{"compound": "Zn₂STe", "space_group": "P3m1, trigonal", "system": "at 1 gigapascals", "method": "PBE", "volume change [%]": -1.837}
{"compound": "h-MgO", "space_group": "P63/mmc", "system": "at 4 GPa", "method": "PBEsol", "volume change [%]": -2.858}
{"compound": "Ru₂CaSrO₆", "space_group": "I4̄2m, tetragonal", "system": "at 4 gigapascals", "method": "PBEsol", "volume change [%]": -2.056}
{"compound": "L10 AuCu", "space_group": "P4/mmm", "system": "at 1.5 GPa", "method": "PBE", "volume change [%]": -1.042}